We ran r2SCAN+rVV10 on triclinic YZn3GaBi4 (P1, triclinic) and found that its mean atomic volume is 25.8 A^3/atom.